DFT results

rhombohedral Ta6Zn7 (#166), r2SCAN structure by PBEsol + Boltzmann transport with a constant mean free path (remark: not checked against measurements) => transverse orbital magnetoresistance ratio averaged over three axes for field times mean free path of 100 T nm 3.9 %, transverse orbital magnetoresistance ratio averaged over three axes for field times mean free path of 1000 T nm 94 %, orbital LMR at B × MFP = 100 T nm (mean of three axes) 1.9 %, orbital LMR at B × MFP = 1000 T nm (mean of three axes) 30 %
orthorhombic Re3Ge7 (#63), r2SCAN structure, axes a < b < c by r²SCAN+SOC + Boltzmann transport with a constant mean free path (remark: not checked against measurements) => transverse orbital magnetoresistance ratio averaged over three axes for field times mean free path of 100 T nm 3.2 %, transverse orbital magnetoresistance ratio averaged over three axes for field times mean free path of 1000 T nm 170 %, orbital LMR at B × MFP = 100 T nm (mean of three axes) 0.14 %, orbital LMR at B × MFP = 1000 T nm (mean of three axes) 2.5 %